At the r2SCAN+rVV10 level, SnMoO$_5$ (space group P2$_1$/c) shows a crystal density of 5.80 g/cm3, a decomposition energy ΔE$_d$ (compound minus competing phases) of 35 meV atom⁻¹ and a cohesive energy of 5.39 eV atom⁻¹.

According to r²SCAN, the Hg$_2$S$_2$O$_7$(10-1) surface (space group P2) has a specific surface energy of 0.1 J/m^2.